r2SCAN predicts that AmBa₂O₆Os (space group Fm3̄m, no. 225) has a calculated band gap of 0.00 eV.